Co2Ni3Pd3 (P2/m), -2% uniaxial strain along [010]; SevenNet-l3i5 (machine-learned potential); cell volume per atom 12.6 Å³/atom
Fr2NaLiSe2 (P-4m2), +1.5% uniaxial strain along [100]; PBEsol; cell volume per atom 31.8 Å³/atom
CdSnTe2 (P4/mmm, #123); r2SCAN; cell volume per atom 30.0 Å³/atom
ordered Zr0.5Ti2.5S4 (Cmmm, #65); GFN1-xTB (tight binding); cell volume per atom 17.3 Å³/atom
V2CoNi2Si4 (P3m1); OFR2; cell volume per atom 13.3 Å³/atom
Ru4Cu2NiAl7 (C2/m, #12); PBEsol; cell volume per atom 12.9 Å³/atom
ordered SnSe0.5Te0.5 (Cm, #8), uniaxially strained by -1% along [100]; r2SCAN+rVV10; cell volume per atom 29.8 Å³/atom
Y3In4Al2 (C2/m, #12); r2SCAN+SOC; cell volume per atom 23.7 Å³/atom